a (100)-oriented HfMgSc₂As₄ surface (I4/mmm) was studied in r2SCAN, where its surface energy equals 0.7 J/m2.

a (001)-oriented ZnCu₂SiTeSe₃ surface (Cm) was studied in r2SCAN (remark: may be polar), where its surface energy equals 0.9 J/m2.

Within r2SCAN, a (211)-oriented NiSc surface (Pnma) (non-spin-polarized) is found to have a surface energy of 1.6 J/m2.

Within r2SCAN, a (100)-oriented AlOs₄TaTiSc surface (P4/mmm) is found to have a surface energy of 2.8 J/m2.

a (110)-oriented In₂SiTe surface (I4̄2d) was studied in r2SCAN+rVV10, where its surface energy equals 0.6 J/m2.

Within r2SCAN+rVV10, the (211) surface of RuSbI (P213) (remark: may be polar) is found to have a surface energy of 1.1 J/m2.

Within r2SCAN+rVV10, a (101̄7)-oriented Ga₂TeSe surface (P6₃mc) (remark: may be polar) is found to have a surface energy of 0.6 J/m2.

Within PBEsol, the (01-13) surface of Ac3O4 (P-3m1) is found to have a surface energy of 0.6 J/m2.

Within r2SCAN, a (101̄0)-oriented NbAlBa₂O₆ surface (P6₃mc) is found to have a surface energy of 1.0 J/m2.

Within PBEsol, a (102)-oriented SnPt₂Si surface (P2₁/m) (remark: perhaps lowered by a distortion) is found to have a surface energy of 1.0 J/m2.

a (013)-oriented Al₂Ni₃Si₃ surface (Pmmn) (non-spin-polarized) was studied in r2SCAN, where its surface energy equals 1.6 J/m2.

a (201)-oriented AlGaTeO₆ surface (P4₂nm) was studied in r2SCAN, where its surface energy equals 1.6 J/m2.